Computed values

crystal  case  theory  remark  result
wurtzite AlN with Be on 12.5% of the cation sites and Hf on 12.5% of the cation sites  stress-free, one quasi-random Al36Be6Hf6N48 cell, single domain  r2SCAN+rVV10  -  frozen-ion piezoelectric stress coefficient e33 -0.46 C m⁻²; e33 − e33^(0), with e33^(0) the clamped-ion term 2.77 C m⁻²; unrelaxed-ion elastic constant C33 438 GPa
Hf₀.₅Zr₀.₅O₂ (Pca2₁)  single-domain (001) epitaxial film at +2% in-plane biaxial strain, single Hf₁₆Zr₁₆O₆₄ SQS, 1 ∥ long axis, 3 ∥ polarization defined relative to the fluorite phase  r2SCAN+rVV10  -  frozen-ion piezoelectric stress coefficient e33 0.60 C m⁻²; e33 − e33^(0), with e33^(0) the clamped-ion term -2.75 C m⁻²; unrelaxed-ion elastic constant C33 421 GPa
wurtzite AlN co-doped with Ca (16.7% of cation sites) and Si (16.7% of cation sites)  (0001) film, -2% biaxial strain, one Al₃₂Ca₈Si₈N₄₈ SQS, single-domain  r2SCAN+rVV10  functionals disagree widely  frozen-ion piezoelectric stress coefficient e33 -0.54 C m⁻²; e33 − e33^(0), with e33^(0) the clamped-ion term 1.18 C m⁻²
ZrO₂ in the polar orthorhombic phase (space group Pca2_1, No. 29) with uncompensated V_O on 3.12% of O sites  (111) film, biaxial misfit strain +2%, Zr₃₂O₆₂ computational cell, one domain, axis 1 longest, P defined relative to fluorite and pointing along axis 3  r2SCAN+rVV10  -  frozen-ion piezoelectric stress coefficient e33 0.66 C m⁻²; e33 − e33^(0), with e33^(0) the clamped-ion term -2.59 C m⁻²; unrelaxed-ion elastic constant C33 391 GPa
vacancy-compensated Co-doped Pca2₁ ZrO₂, Co on 9.38% of cation sites and vacancies on 4.69% of O sites  fully relaxed (zero stress), one Zr₂₉Co₃O₆₁ SQS realization, single ferroelectric domain, Voigt axes 1 ∥ long lattice vector and 3 ∥ P counted from fluorite  r2SCAN+rVV10  -  frozen-ion piezoelectric stress coefficient e33 0.45 C m⁻²; e33 − e33^(0), with e33^(0) the clamped-ion term -1.21 C m⁻²; unrelaxed-ion elastic constant C33 402 GPa
wurtzite-structure ZnO with 33.3% of its cation sites occupied by Mg  (0001) film, +3% biaxial strain, one Zn₃₂Mg₁₆O₄₈ SQS, single-domain  r2SCAN+rVV10  -  frozen-ion piezoelectric stress coefficient e33 -0.36 C m⁻²; e33 − e33^(0), with e33^(0) the clamped-ion term 2.59 C m⁻²; unrelaxed-ion elastic constant C33 249 GPa
w-Al₀.₇₅Sc₀.₂₅N with 6.25% O on the anion sublattice and 2.08% compensating vacancies on the cation sublattice  stress-free, Al₃₅Sc₁₂N₄₅O₃ SQS supercell, one configuration, monodomain  r2SCAN+rVV10  -  frozen-ion piezoelectric stress coefficient e33 -0.48 C m⁻²; e33 − e33^(0), with e33^(0) the clamped-ion term 2.53 C m⁻²; unrelaxed-ion elastic constant C33 387 GPa
wurtzite-structure Al₀.₇₅Sc₀.₂₅N with 8.33% of its cation sites occupied by La  (0001) film, -1% biaxial strain, one Al₃₂Sc₁₂La₄N₄₈ SQS, single-domain  r2SCAN+rVV10  -  frozen-ion piezoelectric stress coefficient e33 -0.62 C m⁻²; e33 − e33^(0), with e33^(0) the clamped-ion term 2.70 C m⁻²; unrelaxed-ion elastic constant C33 374 GPa